DFT results

Within PBEsol, FeSnAl in I4mm is found to have a density of electronic states g(E) within roughly 0.2 eV on either side of the Fermi level of 0.209 states/eV per atom, an average Fermi velocity of 5.478 10⁵ m/s, a spin polarization near the Fermi level of 78.92 % and a maximum local spin moment of 1.159 Bohr magnetons.